Simulation summary

PBEsol predicts that ordered TiGa0.2Al0.8 (space group P4/mmm) has a mean atomic volume of 15.6 Å³/atom.
HSE06 predicts that MgSe (space group P42/mnm) has a mean atomic volume of 27.4 Å³/atom.